Cs5HBr4 in I4/mmm, (1 0 0) slab, 10.1-Å-thick slab; HSE06 hybrid DFT; surface energy: 0.15 J/m²
MgPtPdGe in F-43m, (1 1 0) slab, 6.6-Å-thick slab; DFT (PBEsol); surface energy: 0.98 J/m²
Nb4Ru5Co in C2/m, (100) surface, 13.3 Å film; DFT (PBEsol); surface energy: 2.91 J/m²
MoAs2 in Cmc21, (100) surface, 9.7 Å film; DFT (PBEsol); surface energy: 2.00 J/m²